First-principles data

hexagonal BaIn2O4 (space group P6_322, #182) | r²SCAN+D3(BJ) (remark: doubtful: it includes the strain energy of another functional's geometry) | heat of formation: -1.98 eV atom⁻¹
tetragonal Rb2AsOF5 (space group I4mm, #107) | vdW-DF2 | lowest zone-centre optic mode frequency (negative when imaginary): 60.75 cm-1
beta-Al2TiO5, -1.2% strain applied along the [010] axis | HSE | calculated band-gap energy: 4.74 eV
In2GaAlSb4 (space group I-4) | PET-OMat-S+D3(BJ) (machine-learned potential) | B0: 46 GPa
rhombohedral ScAgSeTe (space group R-3m, #166), at 1.5 GPa | GGA-PBEsol | lowest zone-centre optic mode frequency (negative when imaginary): 58.13 cm-1
Ir4PdAuZn6 (space group I4/mmm) | BEEF-vdW (remark: doubtful: it includes the strain energy of another functional's geometry) | heat of formation: -0.21 eV atom⁻¹
triclinic AsCl2Br (space group P1, #1) | r²SCAN+D3(BJ) | lowest zone-centre optic mode frequency (negative when imaginary): 48.37 cm-1
tetragonal SiS2 | B3LYP | calculated direct gap Eg,dir: 4.826 eV